First-principles data

r2SCAN ΔSCF on r2SCAN+rVV10 geometries predicts that a C atom (in a molecule with no bond to the surface; bonded to 3 H and C) of intact adsorbed EtCOOH on α-cristobalite SiO$_2$(101) surface with 4.9 single silanol groups per nm² (coverage = 0.61/nm2) (remark: its lab check passed, but had no case like this) has a C 1s BE (vs. E$_{vac}$ of the adsorbate-free surface, one-point calibration to experiment) of 290.62 eV.